{"formula": "trigonal S3Se3VZr2", "sg": "No. 156", "xc": "rVV10", "net magnetization [μB per atom]": 0.12}